Computed values

| crystal | space group | functional | width of the hyperbolic frequency range [eV] | ⟨ε2^inter⟩ (800–2500 nm) |
|---|---|---|---|---|
| Bi1 Sb2 Te3 Y6 | C2/m, No. 12 | r2SCAN+rVV10 | 0.00 | 2.0 |
| Rh4 Ru1 Y5 | P4/mmm, No. 123 | DFT-r2SCAN | 0.00 | 34 |